Calculations on YAuS2 (R-3m) with r²SCAN yield an average volume per atom of 26.7 Å³/atom.